Calculated properties

DFT (r2SCAN) predicts that the calcium-tin pair (Ca_Hf–Sn_Hf) in baddeleyite-type HfO2 (q = -2) (remark: such values missed their lab check, which had only other elements) has an initial-state Hf 4f BE shift vs. pristine bulk (one atom, 2.8 Å from defect center) of -0.70 eV and an initial-state Hf 4f BE shift vs. pristine bulk (one atom, 3.1 Å from defect center) of -0.42 eV.